DFT results

ordered ZnS0.5Se0.5(11-20) slab in P3m1, thickness t = 9.9 Å; revPBE+D3(BJ) (remark: doubtful: it includes the strain energy of another functional's geometry); γ_surf 0.62 J/m²
CdHg2Te3 in Imm2, (010) surface, 6.9 Å film; AM05; electron affinity 3.56 eV
S4 Ta1 Zr1 in P-3m1; PBE+D3(BJ); average volume per atom 20.1 Å3/atom
CsSnBr3 in R-3m; r2SCAN; average volume per atom 39.5 Å3/atom
Pt1 S1 Se1 in P3m1, neutral missing Se atom (site 2 of 2), pure-element reservoirs, 24-atom supercell; PBE (remark: doubtful: it includes the strain energy of another functional's geometry); energy of formation 1.44 eV
TaN in P-62m, (10-10) surface, 16.3 Å film; r2SCAN+SOC; work function φ 4.56 eV [expt.: TaN (phase not stated): work function 4.3 eV (film, approximate, gate metal)]
ZrWTe8 in P422, (110) surface, 18.3 Å film; PBEsol; calculated band gap 0.00 eV
ordered AlP0.5As0.5(11-20) slab in R3m, thickness t = 9.9 Å; PBE+D3; electron affinity 4.43 eV
2H-ZnS, neutral missing S atom, -1% biaxial strain in the (0001) plane, 36-atom supercell; PBE; calculated width of the largest electronic gap close to EF 2.075 eV; calculated HOMO-LUMO gap 2.075 eV [expt.: undoped ZnS (2H, P63mc): band gap 3.91 eV (2 K, gap at Gamma)]
YScIn2N4 in R-3m, Mg substituting for Sc, 1 in 4; PET-OMat-S (machine-learned potential); substitution energy E_sub 2.75 eV
Ag1 Au1 O8 Re2 in I-4; PBEsol (remark: doubtful); relative permittivity εr (electronic contribution, averaged over directions) 6.534; n∞ (orientational average) 2.556
Al2 Cu1 Ti1 in Imm2; PET-OMat-S (machine-learned potential); bulk elastic modulus 103 GPa